Calculated properties

Calculations on HfO2 (Pca21) (-2% biaxial strain in the (001) plane) with PBE yield an electron effective mass of 2.21 m_e.